Calculated properties

According to HSE06, Ba2 Cu2 S1 Se1 Te1 (Cm, #8) (+2% biaxial strain in the (001) plane, other dimensions held) has an average nearest-neighbor distance of 2.658 Å, a shortest center-to-vertex distance in the Ba coordination polyhedron of 3.027 Å and a distance from Ba to its farthest first-shell neighbor of 3.080 Å.